Calculated properties

| Compound | Space group | Case | Theory | Remark | Result |
|---|---|---|---|---|---|
| diamond cubic elemental silicon | No. 227 | aluminum-vacancy complex, net magnetization 0 μB (q = +1), 1 μB (q = 0) | HISS | such barriers missed their lab check, and real ones can be far lower | classical activation energy for hole capture at charge 0, from the CC diagram 0.25 eV; Marcus barrier height for hole trapping at the defect with charge 0 0.20 eV |
| m-hafnium dioxide | - | beryllium-for-hafnium substitution, net magnetization 0 μB (q = 0), 1 μB (q = -1), metastable geometry for q = -1 | DD-r2SCAN | it has rearranged away from the named sites; the same atoms are lower as another defect; one charge is never the lowest (negative U); the carrier changes its orbital on the way; one vibration describes it poorly; from an extrapolated curve; such barriers missed their lab check, and real ones can be far lower | classical electron-capture energy barrier from the crossing of the configuration-coordinate curves, initial charge 0 0.00 eV; Marcus-theory energy barrier to electron capture, initial charge 0 0.04 eV |
| InGaZnO4 | P2/m | N on O's site, with its cations ordered, on the O site with 3 In + 1 Zn neighbours at a mean 2.12 Å, net spin 0 μB at charge +5 and 1 μB at charge +4 | DFT-r2SCAN | it has rearranged away from the named sites; a lower electronic state was found; an unsure charge correction; one charge would lose its carrier to a band; from an extrapolated curve; such barriers missed their lab check, and real ones can be far lower | classical electron-capture energy barrier from the crossing of the configuration-coordinate curves, initial charge +5 0.23 eV |
| wurtzite aluminium nitride | No. 186 | vacancy on the aluminum sublattice, net magnetization 1 μB (q = -2), 0 μB (q = -3), metastable geometry for q = -2 | HISS | such barriers missed their lab check, and real ones can be far lower | classical electron-capture energy barrier from the crossing of the configuration-coordinate curves, initial charge -2 1.51 eV; Marcus-theory energy barrier to electron capture, initial charge -2 1.54 eV; Marcus barrier height for hole trapping at the defect with charge -3 1.60 eV |
| hexagonal gallium(III) nitride | - | indium-for-gallium substitution complexed with a vacancy on the nitrogen sublattice, net magnetization 1 μB (q = +2), 0 μB (q = +1) | HISS | from an extrapolated curve; such barriers missed their lab check, and real ones can be far lower | classical electron-capture energy barrier from the crossing of the configuration-coordinate curves, initial charge +2 1.90 eV |
| beta-trisilicon tetranitride | No. 176 | rhenium-for-silicon substitution, net magnetization 1 μB (q = -4), 2 μB (q = -5), metastable geometry for q = -4 | DFT-HSE06 | one charge is never the lowest (negative U); a lower electronic state was found; an unsure charge correction; such barriers missed their lab check, and real ones can be far lower | classical electron-capture energy barrier from the crossing of the configuration-coordinate curves, initial charge -4 0.16 eV; Marcus-theory energy barrier to electron capture, initial charge -4 0.20 eV |
| alpha-quartz silicon dioxide | No. 154 | vacancy on the silicon sublattice, net magnetization 1 μB (q = -3), 0 μB (q = -4), metastable geometry for q = -3 | HISS | an unsure charge correction; such barriers missed their lab check, and real ones can be far lower | classical electron-capture energy barrier from the crossing of the configuration-coordinate curves, initial charge -3 0.49 eV |
| β-carborundum | - | nickel-for-silicon substitution, net magnetization 0 μB (q = +2), 1 μB (q = +1) | DFT-r2SCAN | such barriers missed their lab check, and real ones can be far lower | classical activation energy for hole capture at charge +1, from the CC diagram 0.05 eV; Marcus barrier height for hole trapping at the defect with charge +1 0.05 eV |
| C | Fd-3m | Os on C's site, net spin 1 μB at charge +1 and 0 μB at charge 0 | DFT-r2SCAN | one charge would lose its carrier to a band; such barriers missed their lab check, and real ones can be far lower | classical activation energy for hole capture at charge 0, from the CC diagram 0.02 eV; Marcus barrier height for hole trapping at the defect with charge 0 0.02 eV |
| monoclinic gallia | - | vacancy on the oxygen sublattice, O site type: 3 × Ga at mean 1.91 Å, spin polarization 0 μB at q = +2 and 1 μB at q = +1, metastable minimum used for q = +2 | HISS | one charge is never the lowest (negative U); one vibration describes it poorly; the host also self-traps holes; such barriers missed their lab check, and real ones can be far lower | classical activation energy for hole capture at charge +1, from the CC diagram 0.86 eV |
| α-aluminium oxide | No. 167 | oxygen self-interstitial, net magnetization 0 μB (q = 0), 1 μB (q = -1) | DFT-r2SCAN | one charge is never the lowest (negative U); such barriers missed their lab check, and real ones can be far lower | classical activation energy for hole capture at charge -1, from the CC diagram 0.24 eV |
| bixbyite indium sesquioxide | No. 206 | iron-for-indium substitution, In site with 6 O ligands, mean bond length 2.19 Å, net spin moment 4 μB when the charge is +1 and 5 μB when it is 0 | HISS | the host also self-traps holes; such barriers missed their lab check, and real ones can be far lower | classical activation energy for hole capture at charge 0, from the CC diagram 0.00 eV; Marcus barrier height for hole trapping at the defect with charge 0 0.01 eV |
| zinc-blende SiGe | F-43m | Cd on Si's site, an ordered alloy, net spin 1 μB at charge -1 and 0 μB at charge -2 | DD-r2SCAN | from an extrapolated curve; such barriers missed their lab check, and real ones can be far lower | classical electron-capture energy barrier from the crossing of the configuration-coordinate curves, initial charge -1 0.28 eV |
| periclase (magnesia) | - | phosphorus-for-oxygen substitution, net magnetization 2 μB (q = +1), 1 μB (q = 0) | HISS | the carrier changes its orbital on the way; from an extrapolated curve; such barriers missed their lab check, and real ones can be far lower | classical activation energy for hole capture at charge 0, from the CC diagram 0.57 eV |
| monoclinic zirconium oxide | - | silicon-for-zirconium substitution, net magnetization 0 μB (q = 0), 1 μB (q = -1), metastable geometry for q = 0 | DFT-r2SCAN | from an extrapolated curve; such barriers missed their lab check, and real ones can be far lower | classical electron-capture energy barrier from the crossing of the configuration-coordinate curves, initial charge 0 0.32 eV; Marcus-theory energy barrier to electron capture, initial charge 0 0.23 eV |
| HfZrO4 | Pc | Pt on Hf's site, net spin 0 μB at charge 0 and 1 μB at charge -1 | HISS | from an extrapolated curve; such barriers missed their lab check, and real ones can be far lower | classical electron-capture energy barrier from the crossing of the configuration-coordinate curves, initial charge 0 0.19 eV |